DFT results

We ran SCAN on 1T-NbSe2 (P-3m1) and found that its density of states within about 0.2 eV of the Fermi level is 0.588 states/eV per atom and its mean Fermi velocity is 4.650 10⁵ m/s.
Measurements on Fe3Ga (Fm-3m) find an ordered moment of 2.18 μB (for Fe, 298 K, site D). When L12 Fe<sub>3</sub>Ga is calculated with optPBE-vdW, the density of states within about 0.2 eV of the Fermi level is 0.524 states/eV per atom, the mean Fermi velocity is 2.753 10⁵ m/s, the spin polarisation near the Fermi level is -30.55 % and the largest spin moment on one atom is 2.356 μB.
When CuO (Cmce) (+2.25% shear strain between [010] and [100]) is calculated with DFT-LDA, the density of states within about 0.2 eV of the Fermi level is 0.829 states/eV per atom.
When Sn (Pm-3m) is calculated with HSE06 hybrid DFT, the density of states within about 0.2 eV of the Fermi level is 0.507 states/eV per atom and the mean Fermi velocity is 14.80 10⁵ m/s.
When InGa<sub>3</sub>N<sub>2</sub>As<sub>2</sub> (Cm) (at p = 3 GPa) is calculated with DFT (PBEsol), the density of states within about 0.2 eV of the Fermi level is 0.091 states/eV per atom.
We ran vdW-DF-cx on Mn<sub>2</sub>NiZn<sub>3</sub> (P4/mmm) and found that its density of states within about 0.2 eV of the Fermi level is 0.660 states/eV per atom, its spin polarisation near the Fermi level is -43.43 % and its largest spin moment on one atom is 2.782 μB.
When BaMgCu2P2 (P-3m1) is calculated with v2-sregTM, the density of states within about 0.2 eV of the Fermi level is 0.109 states/eV per atom.
When perovskite-type Mn<sub>4</sub>C is calculated with DFT-LDA (remark: doubtful: the run may have ended in a false, metastable or unconverged electronic or spin state), the density of states within about 0.2 eV of the Fermi level is 1.289 states/eV per atom and the largest spin moment on one atom is 0.000 μB.
We ran DFT (PBEsol) on Cu<sub>2</sub>GeAs<sub>2</sub> (I-42d) (at the lattice parameters of Cu<sub>2</sub>GeP<sub>2</sub>) and found that its density of states within about 0.2 eV of the Fermi level is 0.054 states/eV per atom.
When MgCoAu2B (P4/mmm) is calculated with BEEF-vdW, the density of states within about 0.2 eV of the Fermi level is 0.549 states/eV per atom, the spin polarisation near the Fermi level is -33.10 % and the largest spin moment on one atom is 1.092 μB.
When Ba3Sr5Mg (Imm2) (+0.75% biaxial strain in the (010) plane) is calculated with DFT (PBEsol), the density of states within about 0.2 eV of the Fermi level is 1.089 states/eV per atom, the energy relative to the unstrained cell is 0.269 meV/atom and the mean in-plane stress, positive in tension is 0.125 GPa.
We ran r2SCAN+D3(BJ) on V2ReS4Se2 (P3m1) (on the lattice of Ta2ReS4Se2) and found that its density of states within about 0.2 eV of the Fermi level is 0.393 states/eV per atom, its spin polarisation near the Fermi level is 85.95 % and its largest spin moment on one atom is 1.238 μB.
When CoAl<sub>2</sub>Si<sub>2</sub> (C2/m) is calculated with mBEEF, the density of states within about 0.2 eV of the Fermi level is 0.275 states/eV per atom.
We ran vdW-DF-cx on inverse perovskite Sc<sub>3</sub>InN and found that its density of states within about 0.2 eV of the Fermi level is 0.479 states/eV per atom.
When Ti<sub>4</sub>RuCo<sub>4</sub>Ni (P4/mmm) ((001) biaxial strain, ε = +0.75%) is calculated with r2SCAN meta-GGA, the density of states within about 0.2 eV of the Fermi level is 0.878 states/eV per atom, the energy relative to the unstrained cell is 1.452 meV/atom and the mean in-plane stress, positive in tension is 3.048 GPa.
When CoNi<sub>2</sub>Zn (P4mm) is calculated with DFT (PBEsol), the density of states within about 0.2 eV of the Fermi level is 0.861 states/eV per atom, the mean Fermi velocity is 2.827 10⁵ m/s, the spin polarisation near the Fermi level is -47.88 % and the largest spin moment on one atom is 1.492 μB.